PET-MAD-S 1.6 (machine-learned potential) run on TiZrPTe2, neutral Ti vacancy in a sheet, 35-atom cell, from the pure elements finished: ΔE_f = 3.81 eV
LDA run on ZrTiN2 in P4/mmm, neutral Zr vacancy, 32-atom cell, from the pure elements (remark: doubtful: it includes the strain energy of another functional's geometry) finished: ΔE_f = 4.79 eV
RPBE run on BaTiO3 in Amm2, neutral Ti vacancy, under -1.6% of biaxial strain in the (001) plane, 30-atom cell, from the pure elements (remark: doubtful: it includes the strain energy of another functional's geometry) finished: ΔE_f = 13.75 eV
PBEsol run on TaTiSi4 in #38, neutral titanium vacancy defect, 30-atom cell, from the pure elements finished: ΔE_f = 2.04 eV